Computed values

Crystal & Symmetry & Theory & Result & expt. \\
\hline
ClCoNiP & No. 156 & PBE & crystallographic density D_x 4.819 g cm⁻³; avg. NN distance r_NN 2.215 Å; a-axis lattice constant 3.200 Å; cell parameter along the c axis 7.153 Å; ⟨d_NN⟩ (Cl site, 4-fold coordination) 2.346 Å & - \\
calcium magnesium oxide CaMgO₂ & No. 227 & PBE & crystallographic density D_x 3.384 g cm⁻³; avg. NN distance r_NN 2.244 Å; a-axis lattice constant 9.112 Å & - \\
Sr2PbNbO6 & I4/m & r2SCAN & crystallographic density D_x 6.529 g cm⁻³; avg. NN distance r_NN 2.139 Å; a-axis lattice constant 5.834 Å; cell parameter along the c axis 8.539 Å; closest interatomic contact involving lead 2.283 Å & - \\
TaNbMo₂ intermetallic & No. 10 & PBE & crystallographic density D_x 11.47 g cm⁻³; avg. NN distance r_NN 2.768 Å; a-axis lattice constant 2.834 Å; b 4.498 Å; cell parameter along the c axis 5.362 Å; β (conventional cell) 99.47 degrees & - \\
silver palladium gold antimonide Ag₃Pd₃AuSb & No. 47 & PBEsol & crystallographic density D_x 12.24 g cm⁻³; avg. NN distance r_NN 2.787 Å; a-axis lattice constant 3.876 Å; b 4.133 Å; cell parameter along the c axis 8.146 Å; average distance from the Pd site to its first coordination shell 2.844 Å & - \\
lutetium indium nitride LuInN₂ & No. 123 & r2SCAN & crystallographic density D_x 10.03 g cm⁻³; avg. NN distance r_NN 2.358 Å; a-axis lattice constant 3.334 Å; cell parameter along the c axis 4.734 Å; ⟨d_NN⟩ (Lu site, 6-fold coordination) 2.361 Å & - \\
silver bismuth oxide AgBiO₂ & No. 166 & PBE & crystallographic density D_x 7.643 g cm⁻³; avg. NN distance r_NN 2.158 Å; a-axis lattice constant 3.696 Å; cell parameter along the c axis 19.22 Å; ⟨d_NN⟩ (Bi site, 6-fold coordination) 2.415 Å & - \\
Cl₂Li₅PS₄ & No. 38 & r2SCAN & crystallographic density D_x 1.992 g cm⁻³; avg. NN distance r_NN 2.218 Å; a-axis lattice constant 7.158 Å; b 10.37 Å; cell parameter along the c axis 5.952 Å; average distance from the Li site to its first coordination shell 2.444 Å & - \\
NbSi7C4Ge4 & P3m1 & rev-vdW-DF2 & crystallographic density D_x 4.372 g cm⁻³; avg. NN distance r_NN 2.127 Å; a-axis lattice constant 3.035 Å; cell parameter along the c axis 29.89 Å; ⟨d_NN⟩ (Nb site, 10-fold coordination) 2.904 Å & - \\
molybdenum rhenium selenide MoReSe₄ & No. 187 & PBE+D3(BJ) & crystallographic density D_x 8.563 g cm⁻³; avg. NN distance r_NN 2.524 Å; a-axis lattice constant 3.258 Å; cell parameter along the c axis 12.62 Å; ⟨d_NN⟩ (Mo site, 6-fold coordination) 2.524 Å & - \\
AlAsIn₃P₃ & No. 38 & PBE & crystallographic density D_x 5.415 g cm⁻³; avg. NN distance r_NN 2.652 Å; a-axis lattice constant 3.853 Å; b 10.98 Å; cell parameter along the c axis 7.816 Å; ⟨d_NN⟩ (As site, 6-fold coordination) 2.799 Å & - \\
ScAlN2 & P3m1 & PBEsol & crystallographic density D_x 3.383 g cm⁻³; avg. NN distance r_NN 1.940 Å; a-axis lattice constant 3.327 Å; cell parameter along the c axis 5.118 Å; ⟨d_NN⟩ (Sc site, 4-fold coordination) 2.049 Å & - \\
tin nitride Sn₃N₄ & No. 220 & PBEsol & crystallographic density D_x 6.680 g cm⁻³; avg. NN distance r_NN 2.058 Å; a-axis lattice constant 7.428 Å; ⟨d_NN⟩ (Sn site, 4-fold coordination) 2.058 Å & Sn3N4 (γ, spinel, Fd-3m): density 7.42 g/cm³ \\
silver sodium chloride AgNaCl₂ & No. 166 & PBEsol & crystallographic density D_x 3.979 g cm⁻³; avg. NN distance r_NN 2.748 Å; a-axis lattice constant 3.959 Å; cell parameter along the c axis 18.61 Å; ⟨d_NN⟩ (Na site, 6-fold coordination) 2.791 Å & - \\
ZrNbZn₂ intermetallic & No. 38 & r2SCAN & crystallographic density D_x 7.475 g cm⁻³; avg. NN distance r_NN 2.639 Å; a-axis lattice constant 4.059 Å; b 3.214 Å; cell parameter along the c axis 10.72 Å; ⟨d_NN⟩ (Zn site, 11-fold coordination) 2.860 Å & - \\
hexagonal close-packed Mg & - & PBE & crystallographic density D_x 1.764 g cm⁻³; avg. NN distance r_NN 3.174 Å; a-axis lattice constant 3.199 Å; cell parameter along the c axis 5.163 Å; ⟨d_NN⟩ (Mg site, 12-fold coordination) 3.187 Å & density 1.74 g/cm³ (HCP, 298 K), a = 3.21 Å (hex) \\
NaCl-type LuS & - & PBEsol & crystallographic density D_x 9.205 g cm⁻³; avg. NN distance r_NN 2.653 Å; a-axis lattice constant 5.306 Å; ⟨d_NN⟩ (S site, 6-fold coordination) 2.653 Å & a = 5.35 Å (cubic) \\
ScNbO4 & P21/c & PBEsol & crystallographic density D_x 5.155 g cm⁻³; avg. NN distance r_NN 1.985 Å; a-axis lattice constant 5.093 Å; b 5.021 Å; cell parameter along the c axis 5.106 Å; β (conventional cell) 95.18 degrees & - \\
strontium zirconium tin oxide Sr₂ZrSnO₆ & No. 225 & PBEsol & crystallographic density D_x 5.811 g cm⁻³; avg. NN distance r_NN 2.212 Å; a-axis lattice constant 8.193 Å; closest interatomic contact involving tin 2.039 Å & - \\
lead tin titanium oxide Pb₃SnTi₂O₉ & No. 65 & LDA & crystallographic density D_x 8.842 g cm⁻³; avg. NN distance r_NN 2.075 Å; a-axis lattice constant 5.574 Å; b 16.71 Å; cell parameter along the c axis 3.951 Å; ⟨d_NN⟩ (Sn site, 6-fold coordination) 2.018 Å & - \\
PdNi3GeSi3 & Pm & PBE & crystallographic density D_x 6.837 g cm⁻³; avg. NN distance r_NN 2.340 Å; a-axis lattice constant 5.378 Å; b 3.399 Å; cell parameter along the c axis 5.839 Å; β (conventional cell) 90.06 degrees & - \\
magnesium silver antimonide Mg₆AgSb & No. 38 & r2SCAN & crystallographic density D_x 3.565 g cm⁻³; avg. NN distance r_NN 2.934 Å; a-axis lattice constant 5.049 Å; b 6.177 Å; cell parameter along the c axis 11.22 Å; ⟨d_NN⟩ (Ag site, 8-fold coordination) 2.952 Å & - \\
ReSTe & R3m & PBE+D3(BJ) & crystallographic density D_x 9.540 g cm⁻³; avg. NN distance r_NN 2.499 Å; a-axis lattice constant 3.230 Å; cell parameter along the c axis 19.99 Å; ⟨d_NN⟩ (Re site, 6-fold coordination) 2.572 Å & - \\
Tl2Ag2SnS4 & Ibam & PBEsol & crystallographic density D_x 6.727 g cm⁻³; avg. NN distance r_NN 2.605 Å; a-axis lattice constant 5.612 Å; b 11.52 Å; cell parameter along the c axis 13.31 Å; ⟨d_NN⟩ (Ag site, 6-fold coordination) 2.735 Å & - \\